Simulation summary

When the aqueous equilibrium [FeCl3(H2O)3]⁻ + Cl⁻ ⇌ [FeCl4]²⁻ + 3 H2O is calculated with r2SCAN-D4/SMD//B3LYP-D4 with 12 explicit outer waters (remark: the same calculation in ωB97M-V/SMD missed its lab check; the method's mean absolute error on like measurements is 1.9 log units), the log10 of the binding constant at 25 °C is -5.3.

When the reaction HI* + O* → OH* + I* on Ni/Si-terminated NiSi(010) (axes b < a < c) is calculated with rev-vdW-DF2 (remark: not checked against measurements), the reaction energy (each species adsorbed separately) is -1.11 eV.

When the etch step (*Si)2(*SiH)GeH + HCl(g) → (*Si)(*SiH)GeHCl + *SiH (HCl breaking the Ge-Si back bond; Ge in place of the reacting Si atom) on Si(100)-(2×1) passivated with one H per dimer atom (two per dimer) (1.18 nm² cell) is calculated with r2SCAN+rVV10, the length of the new Ge-Cl bond in the product is 2.19 Å and the length of the new Si-H bond in the product is 1.48 Å.

When Si(nPr)(OMe)3 adsorbed on Mo(110), with half a layer of O in threefold hollows (2×1) (coverage 0.55 per nm², intact) is calculated with rev-vdW-DF2, the shortest bond from adsorbate O to surface Mo is 2.42 Å.

We ran ωB97M-V//ωB97X-D3(BJ) on the gas-phase dissociation AlMe2(nBu)⁺ → AlMe(nBu) + CH3⁺ (remark: not checked against measurements) and found that its dissociation energy at 0 K is 5.27 eV.

When Cd-doped tetragonal (P42/nmc) Hf₀.₅Zr₀.₅O₂ with Cd on 3.12% of cation sites and compensating vacancies on 1.56% of O sites (stress-free, one quasi-random Zr16Hf15CdO63 cell) is calculated with r2SCAN+rVV10 (remark: this method missed its lab check), the energy relative to the polar Pca21 phase is 38.9 meV per formula unit.

We ran r2SCAN on wurtzite AlN with Y on 33.3% of the cation sites (stress-free, one quasi-random Al32Y16N48 cell, single domain) (remark: the same calculation in r2SCAN+rVV10 missed its lab check) and found that its piezoelectric constant d33 is 16.6 pm/V, its piezoelectric constant d31 is -7.2 pm/V, its piezoelectric constant d15 is -5.4 pm/V and its piezoelectric constant d33,f of a clamped film (along c) is 9.01 pm/V.

When W on the Si site (W_Si) in 4H-SiC (4H polytype, quasi-cubic (k) Si site, neutral, 2 unpaired electrons, averaged over directions) is calculated with PBEsol (partly with r2SCAN force constants) + T-matrix and Boltzmann transport (remark: the same calculation in r2SCAN missed its lab check; leaves out scattering by the defect's spin or reorientation; from a small supercell, whose images affect the defect strongly), the threshold defect concentration (lowering the lattice thermal conductivity at 300 K by 10%) is 9.5e+17 cm⁻³ and the threshold defect concentration (lowering the lattice thermal conductivity at 300 K by 50%) is 2.8e+19 cm⁻³.